Simulation summary

| crystal | space group | functional | result | expt. |
|---|---|---|---|---|
| gamma-SeO₂ | - | r²SCAN+rVV10 | bulk over shear modulus 1.83; longitudinal sound speed 3.51 km/s; transverse sound speed 1.97 km/s; mean sound speed 2.19 km/s; Debye temperature 272 K; minimum lattice thermal conductivity 0.72 W/(m K) | - |
| ordered Zr₀.₅Ti₀.₅O₂ | No. 13 | r²SCAN shifted to the HSE06 gap | refractive index at long wavelengths 2.25; electronic permittivity 5.06; refractive index at 589 nm 2.31; birefringence at long wavelengths 0.121; birefringence at 589 nm 0.134; Abbe number 31 | Zr0.5Ti0.5O2 (Pbcn): refractive index = 2.2 (film, at 500 nm) |
| GdYO₃ | No. 62 | DFT (r2SCAN) | elastic constant (C44) 63.2 GPa; elastic constant (C55) 62.8 GPa; elastic constant (C66) 71.1 GPa | - |
| Ca₂CuAl₃ | No. 194 | DFT (r2SCAN) | resistivity times mean free path along worst axis 26.0 ×10⁻¹⁶ Ω m² | - |
| MgTi₄S₈ | No. 166 | DFT (r2SCAN) | mean Bader charge (Mg) 1.71 e; mean Bader charge (Ti) 1.81 e; mean Bader charge (S) -1.12 e | - |
| AgBiTeO6 | P-31c | DFT (r2SCAN) | resistivity times mean free path along worst axis 175 ×10⁻¹⁶ Ω m² | - |
| Rb2AsOF5 | I4mm | DFT (r2SCAN) | formation energy -2.55 eV per atom | - |
| LaNb₂Ge₂ | No. 139 | DFT (r2SCAN) | absorption of a small sphere in water (400 to 700 nm) 12 μm²/μm³; absorption of a small sphere in water (700 to 1350 nm) 4.0 μm²/μm³ | - |